Computed values

At the DFT (PBEsol) level, the Pb_V defect in tetragonal rutile vanadium dioxide (on 1 of 8 sublattice sites) shows a density of states within about 0.4 eV of the Fermi level of 0.489 states/eV per atom, a spin polarisation near the Fermi level of 53.88 %, a net spin moment of the cell of 6.275 μB and a largest spin moment on one atom of 0.929 μB.
According to hybrid DFT (HSE06), Sc4RhInGa2 (11-20) (R-3m, #166) (film thickness 11.8 Å) has a work function of 3.89 eV.
According to DFT (PBEsol), Cd3S2Te (010) (Fdd2, #43) (film thickness 19.2 Å) has a surface energy of 0.31 J/m².
At the optB86b-vdW level, the Br_O defect (site 2 of 5) in Li4MoO5 (P-1, #2) (on 1 of 20 sublattice sites) (remark: doubtful: it includes the strain energy of another functional's geometry) shows a substitution energy of 3.75 eV.
According to DFT (r2SCAN), InBi3S2SeTe3 (Imm2, #44) has a density of 7.152 g/cm³, a mean distance to the nearest neighbour of 2.900 Å, a lattice constant a of 4.165 Å, a lattice constant b of 6.089 Å, a lattice constant c of 23.21 Å and a mean distance from In to its 6 nearest neighbours of 2.934 Å.
According to vdW-DF3-opt2, a (001)-oriented slab of Ta2W (approximately 10 Å thick, with Nb on the outermost Ta sites) has a work function of 4.09 eV.
According to mBEEF, MgLa3Al2 (P4/mmm) (remark: doubtful: it includes the strain energy of another functional's geometry) has an energy of formation of -0.30 eV per atom.
According to rVV10, a sheet of Y2GeCl2 (P-3m1) (2 layers) has an electron affinity of 4.34 eV.